Computed values

DFT-PBEsol gives MnP-type PtGe [Pnma] a mean density of states in a window of roughly ±0.4 eV centred on E_F of 0.269 states/eV per atom.
DFT-r2SCAN gives a substitutional silicon impurity at the boron site (SiB) (next to 3 As and 1 Sb) in GaB2AsSb2 [P3m1, no. 156] (on 1 of 8 sublattice sites) a mean density of states in a window of roughly ±0.4 eV centred on E_F of 0.154 states/eV per atom.
PBE+D3(BJ) gives Se substituting for S (next to 3 Hf) in NbHf2S2Te4 [P3m1] (1 in 8) a mean density of states in a window of roughly ±0.4 eV centred on E_F of 0.458 states/eV per atom.
DFT (LDA) predicts that a neutral selenium-on-sulfur antisite defect (SeS) (site 2 of 3) in TaMoS3Se [P3m1, no. 156] (24 atoms per supercell) (remark: doubtful) has a mean density of states in a window of roughly ±0.4 eV centred on E_F of 0.353 states/eV per atom.
DFT (LDA) gives MoSi7C8 [R3m, no. 160] a mean density of states in a window of roughly ±0.4 eV centred on E_F of 0.122 states/eV per atom.
DFT-PBEsol predicts that B2 IrAl (remark: doubtful) has a mean density of states in a window of roughly ±0.4 eV centred on E_F of 0.258 states/eV per atom.
DFT-r2SCAN predicts that TaMo2SnSe8 (tantalum molybdenum tin selenide) [P-6m2, no. 187] has a mean density of states in a window of roughly ±0.4 eV centred on E_F of 0.349 states/eV per atom.
PBE+D3(BJ) gives Sn3CuO4 (tin copper oxide) [P4mm, no. 99] a mean density of states in a window of roughly ±0.4 eV centred on E_F of 0.193 states/eV per atom.
DFT-PBEsol predicts that Hf substituting for Ti (site 2 of 3) in TaTi3Si4 [Pmmm] (8.33% Hf) has a mean density of states in a window of roughly ±0.4 eV centred on E_F of 0.583 states/eV per atom.
DFT-PBE predicts that a substitutional silver impurity at the nickel site (AgNi) in monoclinic NiTi (doped with 12.5% silver and biaxially strained by -1.5% in the (010) plane) has a mean density of states in a window of roughly ±0.4 eV centred on E_F of 1.016 states/eV per atom.
DFT-PBEsol predicts that a substitutional indium impurity at the tungsten site (InW) (site 2 of 2) in WSiC2 [P3m1, no. 156] (with 25% indium) has a mean density of states in a window of roughly ±0.4 eV centred on E_F of 0.285 states/eV per atom.
LDA+U gives Ba substituting for Eu in EuCd2As2 [P-3m1] (1 in 6) a mean density of states in a window of roughly ±0.4 eV centred on E_F of 0.032 states/eV per atom, a spin polarization ratio near the Fermi energy of 45.91 %, a total spin magnetic moment of the cell of 34.96 μB and a largest on-site spin moment of 6.752 μB.
DFT-r2SCAN predicts that the neutral oxygen vacancy (VO) in Ag5Pb2O6 (silver lead oxide) [P-31m, no. 162] (26 atoms per supercell) has a mean density of states in a window of roughly ±0.4 eV centred on E_F of 0.171 states/eV per atom.
DFT-PBEsol gives a substitutional germanium impurity at the aluminum site (GeAl) (next to 9 Al and 5 Ru) in intermetallic Ru2Al3 [I4/mmm, no. 139] (on 1 of 15 sublattice sites) a mean density of states in a window of roughly ±0.4 eV centred on E_F of 0.298 states/eV per atom.
DFT-PBEsol predicts that WTi3O8 (tungsten titanium oxide) [Cmmm, no. 65] (remark: doubtful) has a mean density of states in a window of roughly ±0.4 eV centred on E_F of 0.486 states/eV per atom.
DFT-r2SCAN predicts that ordered W0.25Mo0.75C [P63/mmc, no. 194] has a mean density of states in a window of roughly ±0.4 eV centred on E_F of 0.330 states/eV per atom.
DFT-PBE gives a substitutional manganese impurity at the iron site (MnFe) in intermetallic PdFe [R-3m, no. 166] (with 6.25% manganese) a mean density of states in a window of roughly ±0.4 eV centred on E_F of 0.979 states/eV per atom, a spin polarization ratio near the Fermi energy of -63.96 %, a total spin magnetic moment of the cell of 51.6 μB and a largest on-site spin moment of 3.647 μB.
DFT-PBE gives ordered Sn0.25Ge0.75 [R3m, no. 160] a mean density of states in a window of roughly ±0.4 eV centred on E_F of 0.078 states/eV per atom.
DFT-PBE predicts that Cs substituting for Rb (17-fold site) in Rb4Au7Sn2 [R-3m] (1 in 8) has a mean density of states in a window of roughly ±0.4 eV centred on E_F of 0.267 states/eV per atom.
rVV10 gives Bi substituting for Te (site 2 of 3) in Pt4Te7S [P3] (1 in 21) a mean density of states in a window of roughly ±0.4 eV centred on E_F of 0.387 states/eV per atom.
revTPSS gives a substitutional iridium impurity at the ruthenium site (IrRu) in RuNiSi2 (ruthenium nickel silicide) [P4/mmm, no. 123] (on 1 of 8 sublattice sites) a mean density of states in a window of roughly ±0.4 eV centred on E_F of 0.366 states/eV per atom.
vdW-DF gives the neutral aluminum vacancy (Vac_Al) in V6AlSb (vanadium aluminum antimonide) [Pm-3, no. 200] (32 atoms per supercell) a mean density of states in a window of roughly ±0.4 eV centred on E_F of 1.331 states/eV per atom, a total spin magnetic moment of the cell of 2.695 μB and a largest on-site spin moment of 0.144 μB.
DFT (LDA) predicts that Sn2GeSi [R3m] has a mean density of states in a window of roughly ±0.4 eV centred on E_F of 0.208 states/eV per atom.
rVV10 gives a substitutional vanadium impurity at the titanium site in TiMoTe4 (titanium molybdenum telluride) [P-6m2, no. 187] (with 11.1% vanadium) a mean density of states in a window of roughly ±0.4 eV centred on E_F of 0.415 states/eV per atom, a spin polarization ratio near the Fermi energy of 12.38 %, a total spin magnetic moment of the cell of 2.146 μB and a largest on-site spin moment of 1.224 μB.
DFT (LDA) gives Mn substituting for Ni in CoPdNi [P3m1] (11.1% Mn) a mean density of states in a window of roughly ±0.4 eV centred on E_F of 1.233 states/eV per atom, a spin polarization ratio near the Fermi energy of -53.49 %, a total spin magnetic moment of the cell of 26.67 μB and a largest on-site spin moment of 3.077 μB.
WC+SOC gives intermetallic Ag3Sn [P-6m2, no. 187] a mean density of states in a window of roughly ±0.4 eV centred on E_F of 0.281 states/eV per atom.
DFT-PBE predicts that neutral interstitial lithium (Li_i) in intermetallic InGa2Bi3 [P3m1, no. 156] (24 atoms per supercell) has a mean density of states in a window of roughly ±0.4 eV centred on E_F of 0.155 states/eV per atom.
DFT-PBE gives a neutral niobium-on-lead antisite defect (NbPb) in A15 Nb3Pb (32 atoms per supercell) a mean density of states in a window of roughly ±0.4 eV centred on E_F of 1.006 states/eV per atom.
DFT-PBE predicts that the neutral tantalum vacancy (VTa) (12-fold site) in Ta5As4 (tantalum arsenide) [I4/m, no. 87] (27 atoms per supercell) has a mean density of states in a window of roughly ±0.4 eV centred on E_F of 0.435 states/eV per atom.
DFT-PBE gives a neutral Zn vacancy (site 2 of 3) in CdZn5 [P-6m2] (24-atom cell) a mean density of states in a window of roughly ±0.4 eV centred on E_F of 0.292 states/eV per atom.
PW91 gives C15 HfV2 [Fd-3m, no. 227] (remark: doubtful) a mean density of states in a window of roughly ±0.4 eV centred on E_F of 1.913 states/eV per atom.
DFT-PBE gives a substitutional indium impurity at the vanadium site (In_V) in rutile vanadium(IV) oxide [P42/mnm, no. 136] (on 1 of 8 sublattice sites) a mean density of states in a window of roughly ±0.4 eV centred on E_F of 0.440 states/eV per atom, a spin polarization ratio near the Fermi energy of 82.74 %, a total spin magnetic moment of the cell of 5.999 μB and a largest on-site spin moment of 1.080 μB.